When the reaction O-SiH2(NHtBu)* + O3 → O-SiH(NHtBu)(OOOH)* (oxidant's insertion; following O-H* + SiH2(NHtBu)2 → O-SiH2(NHtBu)* + tBuNH2; the grafted Si is bonded to one O of the surface) on α-cristobalite SiO2(101) with single silanols (one OH per surface Si) at 4.9 per nm² (1.63 nm² cell) is calculated with RPBE//r2SCAN+rVV10 (remark: not checked against measurements), the reactant adsorption energy (negative if bound) is 0.12 eV, the overall reaction energy, from the separated reactants to the product is -2.88 eV and the reaction energy for the lowest-energy site found, from separated reactants to product is -2.77 eV.
When the reaction Si-O + H2S → Si-SH + H-O of one molecule with one Si-O bond in HfSiO4 (amorphous) (at one 1.65 Å bond picked as typical, with the attacked Si bonded to 4 O, and the leaving O to 1 Si and 2 Hf at angles of 95° and 127° to the bond, in the product) is calculated with r2SCAN+rVV10 (remark: a learned potential made the glass; other bonds change too; the molecule splits at another bond first), the Bader atomic charge Q of the attacked silicon centre is 3.13 e, the atoms-in-molecules (AIM) net charge of the leaving oxygen is -1.32 e, the Bader charge on the S atom of the molecule is -0.78 e and the Bader charge of the transferred hydrogen is 0.61 e.
We ran LAK on r2SCAN geometries on a Zn atom (bonded to 4 O and 1 H; to 4 O without the defect; 1.78 Å from the defect) at an O vacancy holding one H (charge +1; as H on metal; the missing O was bonded to 4 Zn; nearest metals Zn at 1.7 Å, Zn at 2.0 Å, Zn at 2.2 Å, Zn at 2.7 Å and Zn at 3.2 Å) in Ga-Zn-O in the amorphous phase (Ga:Zn at. ratio 1:2) (remark: such values missed their lab check; a learned potential made the glass) and found that its ⁶⁷Zn NQCC (C_Q) is 18.8 MHz.
When Zn ad-cluster of 5 atoms on Ag(111) (lowest heaped or upright form) is calculated with r2SCAN+rVV10, the shortest Zn-Zn internuclear distance in the cluster is 2.49 Å, the d_min(Ag_surf) is 2.64 Å, the Bader net charge on the supported cluster (positive = electron-deficient) is 0.62 e, the net spin magnetization of the cluster by Hirshfeld partitioning is 0.0 μB and the adhesion energy from a single-point free-cluster reference at the supported geometry (positive if bound) is 5.52 eV.
When Ge(100)-(2×1), with one OH and one H on each dimer, and every OH on the same side of the row, after replacing 0.8 OH per nm² by F (1.28 nm² cell) is calculated with r2SCAN+rVV10 (remark: from a provisional projection), the baseline mean ICOHP per surviving Ge–Ge back bond, prior to modification, surface Ge that goes on to bond 1 added F is -5.10 eV and the mean ICOHP of the intact Ge–Ge back bonds after modification, for surface Ge bonded to 1 added F is -5.14 eV.
When V on Al's site in α-Al2O3 (R-3c) (neutral, 2 unpaired electrons, 1e20 defects/cm³, averaged over directions) is calculated with PBEsol (partly with r2SCAN force constants) + T-matrix and Boltzmann transport (remark: the same calculation in r2SCAN missed its lab check; leaves out scattering by the defect's spin or reorientation; sensitive to a small gap between the defect's levels), the lattice thermal conductivity κL at room temperature in the mass-only approximation for defect scattering is 34.4 W/m-K and the LTC at room temperature with the defect modelled solely by changes in interatomic force constants is 34.8 W/m-K.
When a complex of an Al substitutional on Si and a C-site vacancy (Al_Si–V_C) in 4H-silicon carbide (P63mc) (on the hexagonal site of C and the quasi-cubic site of Si, net spin 1 μB at charge 0 and 0 μB at charge -1) is calculated with HISS (remark: the spin is unsure; from an extrapolated curve; such barriers missed their lab check, and real ones can be far lower), the ΔEb for hole capture, q = -1 (classical, from potential energy curves along the configuration coordinate) is 2.36 eV.
We ran RPBE//rev-vdW-DF2 on Mo(C5H7O2)3 adsorbed on B-modified Mo(110) (24.0 B adatoms per nm²) (1.75 nm² cell, acac: acetylacetonate) (remark: the same calculation in rev-vdW-DF2 missed its lab check on clean surfaces; the search may have missed a lower arrangement of the layer; it binds differently on the clean surface) and found that its adsorption energy difference from the bare surface (positive if weaker) is 2.48 eV.
When the reaction of adsorbed MoCl4 with adsorbed SiI3 to adsorbed MoCl3 and adsorbed SiClI3 on Mo/Si-terminated tetragonal MoSi2(110) is calculated with harmonic transition-state theory on optB88-vdW//rev-vdW-DF2 (remark: the same calculation in rev-vdW-DF2 missed its lab check on barriers), the log10(kf/s⁻¹) at 200 °C, per site at unit coverages is 0.4, the log10(kf/s⁻¹) at 300 °C, per site at unit coverages is 2.7, the log10(kf/s⁻¹) at 400 °C, per site at unit coverages is 4.3 and the log10 of the reverse reaction rate per site in s⁻¹ at unit coverages and 300 °C is 9.3.
When O_i near the a-Al2O3/a-In3GaZn2O8 interface (1.4 Å into the amorphous Al2O3 from interface 2, bonded to 1 Al + 2 O at charge +2, bonded to 3 Al + 1 In at charge -2) is calculated with hybrid DFT (HSE06) (remark: one site in one model; a metastable level; this method missed its lab check; includes rebonding), the configuration coordinate displacement ΔQ for the 0/-1 transition is 9.6 amu^½ Å.
When a Si dangling bond with two Ge back bonds and one O back bond near the interface between a HfO2/SiO2 stack and Si0.75Ge0.25(001) strained to the Si lattice constant (0.4 Å into the Si0.75Ge0.25 from interface 4, the lower (001) face of Si0.75Ge0.25 against SiO2, total charge +1, reaction: Si-H → H in one of that atom's back bonds) is calculated with hybrid DFT (HSE06) (remark: one path at one site in one model; a carrier stays in the bands, so the reacting atoms have another charge; this method missed its lab check), the Ea (forward) is 1.98 eV, the barrier height for the reverse reaction is 0.13 eV and the energy of reaction (final minus initial state) is 1.85 eV.
When the second transition state in the aqueous cleavage of the Si-O bond of Si(OH)3-OC2H5 (a cluster model of deposited SiO2) by HF with H3O⁺ (3 further explicit waters, etchant at 1 mol/L, its parts already together, associative path; at this point: Si-O breaks) is calculated with B3LYP-D4/C-PCM, the Si-O bond distance (bond to the leaving group) is 2.594 Å and the imaginary frequency magnitude is 116 cm^-1.